Simulation summary

DFT (r2SCAN) predicts that CaVNO2 (space group I4/mcm, no. 140) has a cell volume per atom of 10.7 Å³/atom.